Computed values

compound & space group & system & lab value & theory & formation enthalpy [eV/atom] \\
\hline
AgCuO2 & C2/m, No. 12 & - & - & HSE & -0.27 \\
Lu4Hf3O12 & P-1, No. 2 & - & - & PBE0 & -3.69 \\
V3W & R-3m, No. 166 & - & - & GGA-PBEsol & -0.03 \\
CuAu-ordered Ga0.5Al0.5N & - & - & - & r²SCAN & -1.13 \\
samarium orthotantalate & Cmc2_1, No. 36 & - & - & r²SCAN & -3.47 \\
K2Ba7(O2)8 & P-1 & - & - & HSE & -1.75 \\
HfTaO3N & Amm2, No. 38 & - & - & r²SCAN & -2.88 \\
aluminium monoxycarbide & I-42d, No. 122 & - & - & r²SCAN+rVV10 & -1.43 \\
BaMg2Bi2 & Pnma, No. 62 & - & - & HSE06+D3 & -0.74 \\
BaCu4Al4 & I4/mmm, No. 139 & - & - & r²SCAN & -0.19 \\
calcium scandium oxide & Pnma, No. 62 & - & - & r²SCAN & -3.69 \\
NbAl5 & P-62c & - & - & r²SCAN & -0.23 \\
Zr2BS & P63/mmc & - & - & GGA-PBEsol & -1.30 \\
TaNb2Sn & P4_2/mmc, No. 131 & - & - & r²SCAN & -0.18 \\
Ba2BiHgO6 & I4/m & - & - & r²SCAN & -1.66 \\
Ti2Nb2W2Zn & I4/mmm & - & - & r²SCAN & -0.10 \\
PtTe3 & R-3m, No. 166 & - & - & r²SCAN+rVV10 & -0.19 \\
CsLu(SeO3)I2 & P2_1/m, No. 11 & - & - & HSE & -1.81 \\
ZrTiTe & Pnma & - & - & vdW-DF-cx & -0.67 \\
Li4NbO4 & P2/c, No. 13 & - & - & r²SCAN & -2.32 \\
KCuB3Se & I4/mmm, No. 139 & - & - & r²SCAN & -0.31 \\
calcium bichromate & P2_1, No. 4 & - & - & r²SCAN & -2.15 \\
Bi2SnSe4 & R-3m, No. 166 & - & - & HSE06+D3 & -0.43 \\
Ba4PbBi2 & I-42d & - & - & r²SCAN & -0.98 \\
SrAcGaTiO6 & P4_2/mmc, No. 131 & - & - & PBE0 & -3.06 \\
Li4CuZnGe2 & P-4m2 & - & - & r²SCAN+rVV10 & -0.35 \\
trimagnesium diantimonide & P2/m, No. 10 & - & Mg3Sb2 (P-3m1): formation enthalpy = -68.1 kcal/mol & r²SCAN & -0.50 \\
germanium(II) selenide & Pmc2_1, No. 26 & no spin & GeSe (Pnma): formation enthalpy = -50.3 kJ/mol (298.15 K) & optB86b-vdW & -0.24 \\
MgNiPt2O6 & R3, No. 146 & - & - & r²SCAN+U & -1.28 \\
ZnGa2GeO6 & R3 & - & - & r²SCAN & -1.88 \\
Bi2Ta3V3S12 & Amm2, No. 38 & - & - & HSE & -1.04 \\
SrHg3B4O10 & P1, No. 1 & - & - & r²SCAN & -1.93 \\